PET-OMAD-S (machine-learned potential) predicts that In substituting for Pd in La4PdZn [P4/mcc] (1 in 4) (remark: doubtful: it relaxed to a cell whose proportions differ from the given one's by over 8%) has a ΔE_sub of 0.51 eV. rVV10 gives Sb_Se (site 3 of 4) in monoclinic Hf₂ZrSnSe₈ [P2/m, #10] (1/16 substitution) (remark: doubtful: this method may have relaxed the cell to another structure than the given one) a ΔE_sub of 1.30 eV. DFT (LDA) predicts that Br substituting for Cl in Rb2AuCl [R-3m] (1 in 7) has a ΔE_sub of 0.28 eV. SCAN+rVV10 gives In substituting for Te in SnTeS4 [Pmn21] (1 in 4) a ΔE_sub of -1.34 eV. BEEF-vdW predicts that Mo substituting for Ge in GeCu2O4 [Fddd] (1 in 4) (remark: doubtful: it includes the strain energy of another functional's geometry) has a ΔE_sub of -1.81 eV. DFT (PBEsol) predicts that As_Si in orthorhombic HfPdSi [Pnma, #62] (1/8 substitution) has a ΔE_sub of 0.28 eV. hybrid DFT (HSE06) predicts that Ge_Al (next to 4 As) in triclinic Ga₅Al₂P₃As₄ [P1, #1] (1/4 substitution) (remark: doubtful: it includes the strain energy of another functional's geometry) has a ΔE_sub of 2.22 eV. r2SCAN+rVV10 gives Nb_Cr in monoclinic CoCrO₄ (cobalt chromate) [C2/c, #15] (1/6 substitution) (remark: doubtful: it includes the strain energy of another functional's geometry) a ΔE_sub of -1.77 eV.